{"formula": "orthorhombic ordered Hf0.5Ti0.5B", "sg": "Pmn21", "xc": "PET-OMat-S (machine-learned potential)", "formation energy [eV per atom]": -0.76}
{"formula": "NiAs-type NiTe", "sg": "P63/mmc", "case": "(11-20)-oriented surface, 7.9 Å thick", "xc": "PBEsol", "mean distance to the nearest neighbour [Å]": 2.507, "distance between the film's outermost nuclei [Å]": 6.044, "shortest distance between two atoms [Å]": 2.471}
{"formula": "anti-CdCl2-type Cs2O", "sg": "R-3m", "xc": "SCAN", "computed band gap [eV]": 1.24, "measured": "band gap 2.0 eV (n-type)"}
{"formula": "Zr3CN2", "sg": "P-3m1", "case": "neutral N vacancy, 24-atom cell, from the pure elements", "xc": "PET-OMat-S (machine-learned potential)", "formation energy [eV]": 3.35}